First-principles data

PET-OMat-S (machine-learned potential) gives rhombohedral ordered AlP0.5As0.5 [R3m] (under biaxial strain of +3% in the (0001) plane, other dimensions fixed) an energy relative to the unstrained cell of 21.57 meV/atom and a mean in-plane stress, positive in tension of 4.870 GPa.
PET-OMAD-S (machine-learned potential) gives tetragonal ZrPtSi [P4222] (+0.5% strain applied along the [100] axis) an energy relative to the unstrained cell of 0.039 meV/atom and a uniaxial stress, positive in tension of 0.187 GPa.
EAM (force field) gives rhombohedral NiCu2Al [R-3m] (+2.25% strain applied along the [0001] axis) an energy relative to the unstrained cell of 2.804 meV/atom and a uniaxial stress, positive in tension of 3.133 GPa.
PBE+D3(BJ) predicts that a sheet of Sb2Te3 (diantimony tritelluride) (in-plane strain: -0.5%, biaxial) has an energy relative to the unstrained cell of 0.542 meV/atom and a mean in-plane stress, positive in tension of -0.408 N/m.
MACE-MPA-0 (machine-learned potential) gives orthorhombic ordered Mg0.5Cd0.5SnO3 [Pmn21] ((001)-plane biaxial strain: -0.75%) an energy relative to the unstrained cell of 1.225 meV/atom and a mean in-plane stress, positive in tension of -2.217 GPa.
DFT (PBE) predicts that orthorhombic Cs2SnBr3I3 [Fmm2] ((001)-plane biaxial strain: +0.75%) has an energy relative to the unstrained cell of 0.124 meV/atom and a mean in-plane stress, positive in tension of 0.074 GPa.
MACE-MPA-0 (machine-learned potential) gives ZnSiN2 [P3m1] (+2.25% biaxial strain in the (0001) plane) an energy relative to the unstrained cell of 11.93 meV/atom and a mean in-plane stress, positive in tension of 7.556 GPa.
PBE+D3(BJ) gives rhombohedral Pt3SSe5 [R3] ((0001)-plane biaxial strain: -3%) an energy relative to the unstrained cell of 21.72 meV/atom and a mean in-plane stress, positive in tension of -5.909 GPa.